First-principles data

## monoclinic K6Hg3O (space group C2/m), at 2 GPa
DFT (r2SCAN) results
longest distance from Hg to its first shell of neighbours: 2.793 Å
change in volume: -15.88 %

## Zn2CdHgS3Se (space group Amm2), +2.25% biaxial strain in the (100) plane
hybrid DFT (HSE06) results
longest distance from Hg to its first shell of neighbours: 2.595 Å
strain normal to the (100) plane: -1.799 %